Calculated properties

Task: estimate the r2SCAN meta-GGA result for MgHf2Zr2 (space group C2/c, #15).
Answer: CIE L* 80, redness (a*) 0.00, b* 1 and C* value in CIELAB color space 1

Task: estimate the r2SCAN meta-GGA result for Sr2Rh3Si (space group R-3m, #166).
Answer: CIE L* 81, redness (a*) -3, b* 5 and C* value in CIELAB color space 6

Q: What does r2SCAN meta-GGA give for SrPt2GeSi (space group P4/nmm)?
A: The CIE L* is 81, the redness (a*) is -3, the b* is 15 and the C* value in CIELAB color space is 15.

Q: What does r2SCAN meta-GGA give for Hf4SiAs (space group P4/mcc, #124)?
A: The CIE L* is 77, the redness (a*) is -1, the b* is 6 and the C* value in CIELAB color space is 6.

Q: What does r2SCAN meta-GGA give for TiTaNbPd (space group F-43m, #216)?
A: The CIE L* is 87, the redness (a*) is -6, the b* is 4 and the C* value in CIELAB color space is 7.

Task: estimate the r2SCAN meta-GGA result for Ag5SnSe5 (space group C2/m, #12).
Answer: CIE L* 62, redness (a*) 1, b* -2 and C* value in CIELAB color space 2

Q: What does r²SCAN+rVV10 give for RbNa2Te2 (space group P2_1/m, #11)?
A: The CIE L* is 46, the redness (a*) is -2, the b* is -10 and the C* value in CIELAB color space is 11.

Task: estimate the r2SCAN meta-GGA result for Ca2RuGa6 (space group P-3m1, #164).
Answer: CIE L* 83, redness (a*) 0.00, b* 4 and C* value in CIELAB color space 4

Task: estimate the r2SCAN meta-GGA result for MgRh3In3 (space group R-3m, #166).
Answer: CIE L* 82, redness (a*) -2, b* 9 and C* value in CIELAB color space 9

Q: What does r2SCAN meta-GGA give for Ni3Cu (space group Pmm2, #25)?
A: The CIE L* is 86, the redness (a*) is 0.00, the b* is 5 and the C* value in CIELAB color space is 5.

Q: What does r2SCAN meta-GGA give for YNi2Sn3 (space group I4/mmm, #139)?
A: The CIE L* is 75, the redness (a*) is 2, the b* is 2 and the C* value in CIELAB color space is 3.

Q: What does r2SCAN meta-GGA give for Hf4Fe5Al (space group P4/mmm, #123)?
A: The CIE L* is 76, the redness (a*) is 0.00, the b* is 2 and the C* value in CIELAB color space is 2.

Task: estimate the r2SCAN meta-GGA result for Ti2MnCu (space group Fm-3m, #225).
Answer: CIE L* 76, redness (a*) 4, b* -2 and C* value in CIELAB color space 4

Q: What does r²SCAN+rVV10 give for In2SnBi (space group P4/mmm, #123)?
A: The CIE L* is 91, the redness (a*) is -2, the b* is -1 and the C* value in CIELAB color space is 2.

Task: estimate the r2SCAN meta-GGA result for TiRhZnIn (space group F-43m).
Answer: CIE L* 75, redness (a*) 5, b* 3 and C* value in CIELAB color space 6

Q: What does r2SCAN meta-GGA give for TiPd6Pt (space group P4/mmm, #123)?
A: The CIE L* is 86, the redness (a*) is 0.00, the b* is 2 and the C* value in CIELAB color space is 2.

Q: What does r2SCAN meta-GGA give for Sc2RuSnC (space group P4/mmm, #123)?
A: The CIE L* is 72, the redness (a*) is 2, the b* is -2 and the C* value in CIELAB color space is 3.

Q: What does r2SCAN meta-GGA give for Mg2AgAu (space group P4/mmm, #123)?
A: The CIE L* is 93, the redness (a*) is 2, the b* is 3 and the C* value in CIELAB color space is 3.

Q: What does r2SCAN meta-GGA give for HfAuZn (space group P-6m2, #187)?
A: The CIE L* is 80, the redness (a*) is 1, the b* is 5 and the C* value in CIELAB color space is 5.

Task: estimate the r²SCAN+rVV10 result for Cs2AuZnO (space group P2_1/m, #11).
Answer: CIE L* 56, redness (a*) 10, b* 0.00 and C* value in CIELAB color space 10

Q: What does r2SCAN meta-GGA give for LaScPd2Sn2 (space group P-3m1, #164)?
A: The CIE L* is 72, the redness (a*) is -4, the b* is -1 and the C* value in CIELAB color space is 4.

Task: estimate the r2SCAN meta-GGA result for Zr2Pd2Ga3 (space group C2/m, #12).
Answer: CIE L* 80, redness (a*) 0.00, b* 4 and C* value in CIELAB color space 5

Task: estimate the r2SCAN meta-GGA result for C15 ThOs2.
Answer: CIE L* 79, redness (a*) 7, b* -3 and C* value in CIELAB color space 7

Task: estimate the r2SCAN meta-GGA result for YZr3Al8 (space group P3m1, #156).
Answer: CIE L* 79, redness (a*) 0.00, b* 1 and C* value in CIELAB color space 1

Q: What does r2SCAN meta-GGA give for YAl3 (space group P6_3/mmc, #194)?
A: The CIE L* is 82, the redness (a*) is 0.00, the b* is -1 and the C* value in CIELAB color space is 1.

Task: estimate the r2SCAN meta-GGA result for MgIrIn4 (space group I4/mcm).
Answer: CIE L* 77, redness (a*) -2, b* -3 and C* value in CIELAB color space 4

Q: What does r²SCAN+rVV10 give for AgBiTe2 (space group R-3m, #166)?
A: The CIE L* is 89, the redness (a*) is -1, the b* is -2 and the C* value in CIELAB color space is 2.

Task: estimate the r2SCAN meta-GGA result for Zr8C3N4 (space group C2/m, #12).
Answer: CIE L* 76, redness (a*) 0.00, b* 14 and C* value in CIELAB color space 14

Task: estimate the r2SCAN meta-GGA result for Ni2GaSi (space group P4/mmm, #123).
Answer: CIE L* 78, redness (a*) -1, b* 6 and C* value in CIELAB color space 6

Q: What does r2SCAN meta-GGA give for ThAsS (space group P4/nmm)?
A: The CIE L* is 63, the redness (a*) is 11, the b* is 2 and the C* value in CIELAB color space is 11.

Q: What does r2SCAN meta-GGA give for Zr2NiAl3 (space group P6_3/mmc, #194)?
A: The CIE L* is 77, the redness (a*) is 0.00, the b* is 3 and the C* value in CIELAB color space is 3.

Task: estimate the r2SCAN meta-GGA result for In8Ga3Bi2 (space group C2/m, #12).
Answer: CIE L* 93, redness (a*) 0.00, b* 0.00 and C* value in CIELAB color space 0.00